G₀W₀@r2SCAN (with r2SCAN's spin-orbit coupling added) predicts that BaRe2O8 in Fddd, no. 70 has a theoretical minimum direct band gap (G0W0+SOC) of 6.95 eV and a theoretical minimum direct gap minus fundamental gap from G0W0 with spin-orbit coupling of 0.02 eV.

G₀W₀@r2SCAN (with r2SCAN's spin-orbit coupling added) predicts that ZnB2Se4 in Pban, no. 50 has a theoretical minimum direct band gap (G0W0+SOC) of 3.31 eV and a theoretical minimum direct gap minus fundamental gap from G0W0 with spin-orbit coupling of 0.04 eV.

G₀W₀@r2SCAN (with r2SCAN's spin-orbit coupling added) predicts that BeZrN2 in P3m1 has a theoretical minimum direct band gap (G0W0+SOC) of 3.70 eV and a theoretical minimum direct gap minus fundamental gap from G0W0 with spin-orbit coupling of 0.62 eV.

G₀W₀@r2SCAN (with r2SCAN's spin-orbit coupling added) gives NH4GeBO4 in Pna21, no. 33 a theoretical minimum direct band gap (G0W0+SOC) of 7.66 eV and a theoretical minimum direct gap minus fundamental gap from G0W0 with spin-orbit coupling of 0.00 eV.

G₀W₀@r2SCAN gives Ca2Mg2(CN2)N2 in R-3m, no. 166 a theoretical minimum direct band gap (G0W0+SOC) of 4.76 eV and a theoretical minimum direct gap minus fundamental gap from G0W0 with spin-orbit coupling of 0.09 eV.

G₀W₀@r2SCAN (with r2SCAN's spin-orbit coupling added) gives Cs3InBi2 in Ibam, no. 72 a theoretical minimum direct band gap (G0W0+SOC) of 0.66 eV and a theoretical minimum direct gap minus fundamental gap from G0W0 with spin-orbit coupling of 0.08 eV.

G₀W₀@r2SCAN (with r2SCAN's spin-orbit coupling added) predicts that Ca2SiTeO7 in Imma, no. 74 has a theoretical minimum direct band gap (G0W0+SOC) of 5.47 eV and a theoretical minimum direct gap minus fundamental gap from G0W0 with spin-orbit coupling of 0.41 eV.

G₀W₀@r2SCAN (with r2SCAN's spin-orbit coupling added) predicts that Ca3As2O6 in P21/c, no. 14 has a theoretical minimum direct band gap (G0W0+SOC) of 5.66 eV and a theoretical minimum direct gap minus fundamental gap from G0W0 with spin-orbit coupling of 0.00 eV.

G₀W₀@r2SCAN (with r2SCAN's spin-orbit coupling added) predicts that SiAs2O7 in P63/m has a theoretical minimum direct band gap (G0W0+SOC) of 6.98 eV and a theoretical minimum direct gap minus fundamental gap from G0W0 with spin-orbit coupling of 0.00 eV.

G₀W₀@r2SCAN (with r2SCAN's spin-orbit coupling added) predicts that BaAu2SiTe4 in I222, no. 23 has a theoretical minimum direct band gap (G0W0+SOC) of 0.89 eV and a theoretical minimum direct gap minus fundamental gap from G0W0 with spin-orbit coupling of 0.00 eV.

G₀W₀@r2SCAN gives NiAs-type MgS in P63/mmc, no. 194 a theoretical minimum direct band gap (G0W0+SOC) of 5.54 eV and a theoretical minimum direct gap minus fundamental gap from G0W0 with spin-orbit coupling of 0.12 eV.

G₀W₀@r2SCAN (with r2SCAN's spin-orbit coupling added) predicts that Lu2Sn2O7 in P41212 has a theoretical minimum direct band gap (G0W0+SOC) of 4.80 eV and a theoretical minimum direct gap minus fundamental gap from G0W0 with spin-orbit coupling of 0.06 eV.

G₀W₀@r2SCAN (with r2SCAN's spin-orbit coupling added) predicts that Ga2Al4O9 in P-3c1, no. 165 has a theoretical minimum direct band gap (G0W0+SOC) of 7.87 eV and a theoretical minimum direct gap minus fundamental gap from G0W0 with spin-orbit coupling of 0.04 eV.

G₀W₀@r2SCAN (with r2SCAN's spin-orbit coupling added) gives BiAsO3 in P21/m, no. 11 a theoretical minimum direct band gap (G0W0+SOC) of 3.24 eV and a theoretical minimum direct gap minus fundamental gap from G0W0 with spin-orbit coupling of 0.00 eV.

G₀W₀@r2SCAN gives SiC in Pnnm, no. 58 a theoretical minimum direct band gap (G0W0+SOC) of 4.12 eV and a theoretical minimum direct gap minus fundamental gap from G0W0 with spin-orbit coupling of 0.51 eV.

G₀W₀@r2SCAN (with r2SCAN's spin-orbit coupling added) predicts that Be2In2Al2SeS7 in P1, no. 1 has a theoretical minimum direct band gap (G0W0+SOC) of 3.85 eV and a theoretical minimum direct gap minus fundamental gap from G0W0 with spin-orbit coupling of 0.00 eV.

G₀W₀@r2SCAN predicts that Mg3Al4N6 in P-3m1, no. 164 has a theoretical minimum direct band gap (G0W0+SOC) of 2.23 eV and a theoretical minimum direct gap minus fundamental gap from G0W0 with spin-orbit coupling of 0.00 eV.

G₀W₀@r2SCAN (with r2SCAN's spin-orbit coupling added) gives ZrAuTl in F-43m a theoretical minimum direct band gap (G0W0+SOC) of 0.88 eV and a theoretical minimum direct gap minus fundamental gap from G0W0 with spin-orbit coupling of 0.51 eV.

G₀W₀@r2SCAN gives Al2CO in I-42d, no. 122 a theoretical minimum direct band gap (G0W0+SOC) of 3.83 eV and a theoretical minimum direct gap minus fundamental gap from G0W0 with spin-orbit coupling of 0.45 eV.

G₀W₀@r2SCAN (with r2SCAN's spin-orbit coupling added) predicts that MgCdTe2 in R3m, no. 160 has a theoretical minimum direct band gap (G0W0+SOC) of 2.40 eV and a theoretical minimum direct gap minus fundamental gap from G0W0 with spin-orbit coupling of 0.00 eV.

G₀W₀@r2SCAN (with r2SCAN's spin-orbit coupling added) predicts that Mg2InSbTe2 in P63mc has a theoretical minimum direct band gap (G0W0+SOC) of 1.38 eV and a theoretical minimum direct gap minus fundamental gap from G0W0 with spin-orbit coupling of 0.00 eV.

G₀W₀@r2SCAN gives B2P2O7F2 in P-3, no. 147 a theoretical minimum direct band gap (G0W0+SOC) of 10.74 eV and a theoretical minimum direct gap minus fundamental gap from G0W0 with spin-orbit coupling of 0.13 eV.

G₀W₀@r2SCAN predicts that BOF in Pca21, no. 29 has a theoretical minimum direct band gap (G0W0+SOC) of 13.37 eV and a theoretical minimum direct gap minus fundamental gap from G0W0 with spin-orbit coupling of 0.00 eV.

G₀W₀@r2SCAN (with r2SCAN's spin-orbit coupling added) predicts that ScPSe4 in C2/m, no. 12 has a theoretical minimum direct band gap (G0W0+SOC) of 2.35 eV and a theoretical minimum direct gap minus fundamental gap from G0W0 with spin-orbit coupling of 0.05 eV.

G₀W₀@r2SCAN (with r2SCAN's spin-orbit coupling added) predicts that MgNb2O4 in P63/mmc has a theoretical minimum direct band gap (G0W0+SOC) of 2.49 eV and a theoretical minimum direct gap minus fundamental gap from G0W0 with spin-orbit coupling of 0.37 eV.

G₀W₀@r2SCAN (with r2SCAN's spin-orbit coupling added) predicts that TlTaO3 in Fd-3m has a theoretical minimum direct band gap (G0W0+SOC) of 2.31 eV and a theoretical minimum direct gap minus fundamental gap from G0W0 with spin-orbit coupling of 0.92 eV.

G₀W₀@r2SCAN (with r2SCAN's spin-orbit coupling added) gives MgIn3Sb3Te in R3m, no. 160 a theoretical minimum direct band gap (G0W0+SOC) of 0.78 eV and a theoretical minimum direct gap minus fundamental gap from G0W0 with spin-orbit coupling of 0.00 eV.

G₀W₀@r2SCAN (with r2SCAN's spin-orbit coupling added) predicts that ZnAlAsTe in R3m, no. 160 has a theoretical minimum direct band gap (G0W0+SOC) of 2.04 eV and a theoretical minimum direct gap minus fundamental gap from G0W0 with spin-orbit coupling of 0.00 eV.

G₀W₀@r2SCAN gives α-MgH2 in P42/mnm, no. 136 a theoretical minimum direct band gap (G0W0+SOC) of 7.26 eV and a theoretical minimum direct gap minus fundamental gap from G0W0 with spin-orbit coupling of 0.90 eV.

G₀W₀@r2SCAN (with r2SCAN's spin-orbit coupling added) gives K2TaSbO6 in Fm-3m, no. 225 a theoretical minimum direct band gap (G0W0+SOC) of 5.13 eV and a theoretical minimum direct gap minus fundamental gap from G0W0 with spin-orbit coupling of 0.05 eV.

G₀W₀@r2SCAN (with r2SCAN's spin-orbit coupling added) gives Tl2CaTe2 in R-3m, no. 166 a theoretical minimum direct band gap (G0W0+SOC) of 1.63 eV and a theoretical minimum direct gap minus fundamental gap from G0W0 with spin-orbit coupling of 0.39 eV.

G₀W₀@r2SCAN predicts that Co2Al4O9 in P-3c1, no. 165 has a theoretical minimum direct band gap (G0W0+SOC) of 3.63 eV and a theoretical minimum direct gap minus fundamental gap from G0W0 with spin-orbit coupling of 0.03 eV.